With vdW-DF-cx, we obtain for the (10-10) surface of intermetallic SrAgIn (P-62m) (20.2-Å-thick slab) (remark: doubtful: it includes the strain energy of another functional's geometry) a surface energy of 0.96 J/m2.
With HISS+SOC, we obtain for the (100) surface of intermetallic Au2SnBi (Pmmn) (6.6-Å-thick slab) (remark: doubtful: it includes the strain energy of another functional's geometry) a surface energy of 0.63 J/m2.
With optB88-vdW, we obtain for the (11-20) surface of magnesium cadmium zinc telluride (Mg2CdZnTe4) (R3m) (6.7-Å-thick slab) (remark: doubtful: it includes the strain energy of another functional's geometry) a surface energy of 0.44 J/m2.
In experiments on Au (fcc, Fm-3m), the mean surface energy is 1.4 J/m² (solid surface tension). Calculations on the (11-20) surface of Au (Fm-3m) (10.3 Å film) with r²SCAN yield a surface energy of 1.10 J/m2.